Computed values

Formula  Functional  Least direct gap by G0W0 from HSE06 [eV]  Excess of the least direct gap over the band gap by G0W0 from HSE06 [eV]
tetragonal scheelite BiVO4  G0W0 from HSE06  3.73  0.08